Within RPBE//r2SCAN+rVV10, the reaction (O)2Ta(NMe2)3* + H2O → (O)2Ta(NMe2)2(OH)* + HNMe2 (co-reactant's ligand exchange; following O-H* + Ta(NMe2)5 → O-Ta(NMe2)4* + HNMe2 and then O-H* + O-Ta(NMe2)4* → (O)2Ta(NMe2)3* + HNMe2; the grafted Ta is bonded to two O of the surface) on a-SiO$_2$ surface with an areal OH density of 4.1 × 10¹⁴ cm⁻² (1.45 nm² cell) (remark: not checked against measurements; one patch of a glass that a learned potential made) is found to have an energy change on reactant adsorption (adsorbed minus separated) of -0.27 eV, a reaction energy with reactants and products at infinite separation of -0.61 eV, a reaction energy ΔE from non-interacting reactants to adsorbed products, desorption not included of -0.71 eV and an E$_{des}$ of the gas-phase product of 0.10 eV.
The reaction Si-H* + Ni(iPr-amd)2 → Si-Ni(iPr-amd)* + HiPr-amd (ligand exchange on a hydrogen-ended surface; iPr-amd = N,N'-diisopropylacetamidinato) on dimerized Si(100)-(2×1), θ(H) = 1 ML, one H on every dimer atom (1.18 nm² cell) was studied in rev-vdW-DF2//r2SCAN+rVV10 (remark: not checked against measurements), where its energy of adsorption before reaction, with negative values for bound states equals -1.62 eV, its energy of the separated products relative to the separated reactants equals -1.07 eV, its overall reaction energy at the best site found, separated reactants to separated products equals -1.21 eV, its product-complex energy relative to the separated reactants (products adsorbed, not yet desorbed) equals -1.31 eV and its desorption energy of the gas-phase product equals 0.24 eV.
Within rev-vdW-DF2//r2SCAN+rVV10, the reaction GeH3CH3(g) → GeH2CH3* + H* (dissociative adsorption) at the two atoms of one dimer (bare Ge and bare Ge) on clean Ge(001)-2×1 (2.56 nm² cell) (remark: not checked against measurements) is found to have an energy of adsorption before reaction, with negative values for bound states of -0.45 eV and a reaction energy from separated reactants to product of -1.38 eV.
Within rev-vdW-DF2//r2SCAN+rVV10, the etch step (*N)2(*NH)Si(NH2) + HF(g) → (*N)2(*NH)SiF + NH3(g) (HF replacing NH2) on amorphous Si$_3$N$_4$ slab bearing 4.3 NH$_2$ and 4.3 NH per square nanometer of surface (at the Si that starts bonded to N at 1.71, N at 1.71, N at 1.81 and N at 1.85 Å, whose 1.71 Å bond breaks, 1.16 nm² cell) (remark: not checked against measurements; a proton is already shared or passed in the adsorbed state; one patch of a glass that a learned potential made; one site of one small amorphous model; the surface is metastable, as it has a lower form) is found to have an energy change on adsorption of the intact reactant (negative if bound) of -0.92 eV.